crystal  system  functional  remark  C 1s core-level shift vs. C bonded to 3 H and N in gas-phase Ta(NMe2)5 [eV]
clean α-Al2O3(0001) surface  C atom (in C8H24N4Ta; bonded to 3 H and N; one of 8 alike) of reacted Ta(NMe2)5 (split into C8H24N4Ta (on Al and O) and C2H6N (on Al)), adsorption density 0.73 nm⁻²  HSE06 ΔSCF on r2SCAN+rVV10 geometries  not checked against measurements; other products may be lower  0.28